Computed values

At the r2SCAN+D3(BJ) level, a two-dimensional crystal of NbSe2Cl2 [P-1] (2L) shows a calculated smallest direct gap of 1.300 eV.
According to SevenNet-l3i5 (machine-learned potential), Sb4SSeTe4 [Cm] (remark: doubtful: it includes the strain energy of another functional's geometry) has a formation energy of -0.1 eV/atom.
According to WC, the (010) surface of La6CO5 [C2/m] (5.5 Å film) has a work function of 1.0 eV.
At the DFT (r2SCAN) level, HfPd5In4 [P4/mmm] shows a volume of 18 Å³/atom.
According to PBEsol+SOC, the (010) surface plane of Rh6NiAl5 [Cmmm] (6.3 Å thick film) has a work function of 4.9 eV.
At the DFT (r2SCAN) level, FeRhNi2 [I4/mmm] shows a net magnetic moment of 1.4 μB/atom.
According to optB88-vdW, the point defect Bi_Zr in Co2ZrSi2 [I4/mmm] (site fraction 1/5) has a density of states within about 0.4 eV of the Fermi level of 0.607 states/eV per atom.
According to DFT (r2SCAN), a neutral Cd interstitial in Cd8S7Se [R3m] (48-atom cell, from the pure elements) has a formation energy of 2.5 eV.
According to PET-OMAD-S (machine-learned potential), La8Bi2AsP3Te2 [C2/m] has a volume of 31 Å³/atom.
According to DFT (PBEsol), ordered K1.5Na1.5Sb [Cm] has a lattice constant a of 9.561 Å, a lattice constant b of 5.525 Å, a lattice constant c of 10.56 Å, a density of 2.558 g/cm³, a mean distance to the nearest neighbour of 3.316 Å and a mean distance from Sb to its 11 nearest neighbours of 3.496 Å.
According to DFT (LDA), the (11-20) surface of RbCrVCl6 [P312] (12.4 Å film) (remark: doubtful: the gap is so narrow that the bands may be crossed or inverted) has a calculated band gap of 0.1 eV.
According to hybrid DFT (HSE06), a neutral Ag interstitial in Ba2Pd3AgSb4 [P-4m2] (30-atom cell, from the pure elements) (remark: doubtful: it includes the strain energy of another functional's geometry) has a formation energy of 1.3 eV.
According to DFT (r2SCAN), the point defect Hg_B in K2LiBO3 [C2] (site fraction 1/4) has a lattice constant a of 8.710 Å, a lattice constant b of 6.415 Å, a lattice constant c of 7.595 Å and a change in volume per atom of 9.458 %.
At the vdW-DF-C09 level, a two-dimensional crystal of InS shows a mean electron effective mass of 0.24 m_e.
According to r2SCAN+rVV10, the point defect N_O in Sr2ZrMnO6 [Fm-3m] (site fraction 1/24) (remark: not the ground state) has a net spin moment of the cell of 11 μB and a largest spin moment on one atom of 2.584 μB.
According to hybrid DFT (HSE06), the point defect Ba_K (6-fold site) in K4PtP2 [R-3m] (site fraction 1/16) (remark: doubtful: a missing or small moment may come from starting with too little spin, or none) has a substitution energy of -1.4 eV.